DFT results

Within M11, Bi2PbO6 (space group P-31m, #162) is found to have a computed minimum direct band gap of 6.393 eV.
CoNi4Al5 (space group P3m1) was studied in PBEsol, where its enthalpy of formation equals -0.2 eV per atom.
Within PBEsol, ZnRu4Mo3 (space group R-3m, #166) is found to have an atomic volume of 14 Å3/atom.
ScYLi2S4 (space group P2/m, #10) was studied in LDA, where its computed electronic band gap equals 1.3 eV.
HfBaN2 (space group P4/nmm, #129) was studied in HLE17 (remark: doubtful), where its hole effective mass mh* harmonically averaged over directions equals 0.636 m_0.
Cs3RbOI2 (space group Immm) (+2% biaxial strain in the (001) plane) was studied in HSE06, where its computed minimum direct band gap equals 2.030 eV, its elastic strain energy equals 2.409 meV atom⁻¹ and its average in-plane normal stress (+ tensile, − compressive) equals 0.408 GPa.
ZnMg3CsPAs2 (space group Pmm2, #25) was studied in MACE-MPA-0+D3(BJ) (machine-learned potential), where its shear modulus (VRH average) equals 19.60 GPa, its isotropic Young's modulus in the Voigt–Reuss–Hill (VRH) scheme equals 48.09 GPa, its Poisson's ratio (Voigt–Reuss–Hill average) equals 0.227, its longitudinal acoustic velocity (polycrystalline average) equals 3.771 km/s, its speed of sound (shear waves, polycrystal) equals 2.241 km/s and its elastic-constant Debye temperature TD equals 255.9 K.
Within PET-MAD-S 1.6 (machine-learned potential), TiHf3C2S2 (space group P-3m1, #164) (ordering with P-3m1 symmetry, 20% of pairs unlike) is found to have a speed of sound (shear waves, polycrystal) of 3.576 km/s and an elastic-constant Debye temperature TD of 483.4 K.
Ga2In2BSb5 (space group R3m, #160) was studied in HSE06, where its computed electronic band gap equals 0.0 eV.
PdMo (space group Pmma, #51) ((100)-plane biaxial strain: +4.5%) was studied in PBEsol, where its atomic volume equals 16 Å3/atom.
Au15Pt (space group P-6m2, #187) was studied in EAM (force field), where its minimum optical phonon frequency ω_min at the Γ point (imaginary modes negative) equals 33.04 cm⁻¹.
CrNb2B6 (space group P6/mmm, #191) was studied in rSCAN, where its DOS within ~0.2 eV of EF equals 0.302 states/eV per atom, its spin polarisation near the Fermi level equals 25.96 % and its largest atomic spin magnetic moment equals 2.587 μ_B.
Within HSE06, Na4KBr5 (space group Immm, #71) is found to have a computed minimum direct band gap of 5.256 eV.
SnGeSeTe (space group R3m) (+1% uniaxial strain along [0001]) was studied in r2SCAN+rVV10, where its length of lattice vector a equals 4.180 Å, its unit cell dimension c equals 43.52 Å, its mass per unit volume equals 6.020 g/cm^3, its average nearest-neighbor distance ⟨dNN⟩ equals 2.833 Å, its shortest Te–neighbor distance in the first coordination shell equals 2.831 Å and its distance from Te to its farthest first-shell neighbor equals 3.350 Å.
Within rVV10, antimony(III) iodide (space group P-31m, #162) is found to have a compression modulus of 15 GPa.
Within SCAN, Al3Co2Mo (space group P4/mmm, #123) is found to have a DOS within ~0.2 eV of EF of 0.565 states/eV per atom.
Within PBEsol, Ba6SiGeO2 (space group P4/mmm, #123) is found to have an atomic volume of 30 Å3/atom.
CuIrBa2O6 (space group Fm-3m, #225) was studied in PBEsol+SOC, where its DOS within ~0.2 eV of EF equals 0.993 states/eV per atom.
Within r2SCAN+D3(BJ), PtTa2Te6 (space group C2/m) (at 1 GPa) is found to have a distance from Te to its farthest first-shell neighbor of 2.864 Å and a relative volume change of -2.399 %.
ScGdSi (space group I4/mmm, #139) ((001) biaxial strain, ε∥ = +4.5%, ε⊥ = 0) was studied in MACE-MPA-0 (machine-learned potential), where its elastic strain energy equals 45.81 meV atom⁻¹ and its average in-plane normal stress (+ tensile, − compressive) equals 6.378 GPa.
Within r2SCAN, Sb3GaN4 (space group P3m1) (on the lattice of In3GaN4) (remark: without LO-TO splitting) is found to have a highest phonon wavenumber at q = 0 (without LO–TO splitting) of 678 cm⁻¹.
Within r2SCAN, 3C-metallic silver is found to have a length of lattice vector a of 4.105 Å, a mass per unit volume of 10.36 g/cm^3, an average nearest-neighbor distance ⟨dNN⟩ of 2.902 Å, a shortest Ag–neighbor distance in the first coordination shell of 2.902 Å and a distance from Ag to its farthest first-shell neighbor of 2.902 Å. As measured, it has a = 4.086 Å (fcc, 298 K) and a density of 10.4 g/cm³ (isotropic).
Within HSE06, Ta6C3N (space group R3, #146) is found to have a DOS within ~0.2 eV of EF of 0.340 states/eV per atom.
Ca3Cd2As4 (space group C2/m) was studied in r2SCAN, where its mass per unit volume equals 4.915 g/cm^3, its average nearest-neighbor distance ⟨dNN⟩ equals 2.755 Å, its length of lattice vector a equals 15.68 Å, its lattice constant b equals 4.347 Å, its unit cell dimension c equals 6.946 Å and its conventional-cell β equals 113.0 °.